Q: What does r2SCAN (our DFT code, relaxing) give for the Rh Σ27(115) GB with interstitial O at site 1 and Cl substituting for Rh at the expanded site?
A: The segregation energy normalised per defect is -2.06 eV, the grain-boundary energy γGB is -2.09 J/m^2, the excess volume per unit grain boundary area is 1.56 angstrom and the resistance-area product is 0.6944 fΩ m².

Q: What does r2SCAN (VASP, relaxed) give for B for Si in plane 1 (site 3, with 4 Ti and 2 Si as neighbours) at a contact of amorphous Ti0.50(Si,Ge)0.50 on Si0.5Ge0.5, sample 6?
A: The impurity segregation energy from the bulk is 0.151 eV, the ΔSBH for electrons is 0.114 eV and the dopant-induced volume change is -7.00 Å^3.